DFT results

monoclinic HfO2 (P21/c), Nb on Hf's site next to interstitial H, charge +1, spin 1/2, about C1 symmetry, nucleus: Nb with 7 O at 2.05 to 2.20 Å and 1 H at 2.33 Å, part of the defect and with the most spin; PBEsol on HSE06 geometries (remark: transition-metal guests' couplings missed their lab check; the orbital term is left out, and may be large); axial ⁹³Nb hyperfine coupling b (A∥ = a + 2b) -92.5 MHz
zinc-blende SiGe (F-43m), Nb on Si's site, an ordered alloy, charge 0, spin 1/2, about D2d symmetry, nucleus: Nb with 4 Ge at 2.54 Å, part of the defect and with the most spin; PBEsol on HSE06 geometries (remark: transition-metal guests' couplings missed their lab check; the orbital term is left out, and may be large); axial ⁹³Nb hyperfine coupling b (A∥ = a + 2b) -58.2 MHz